{"compound": "ordered In0.375Al0.375Ga0.25As", "space_group": "Pm", "method": "HSE03", "remark": "doubtful: it includes the strain energy of another functional's geometry", "mixing energy relative to In3Ga5As8 and In3Al5As8 in the Amm2 structure [meV per atom]": -0.009}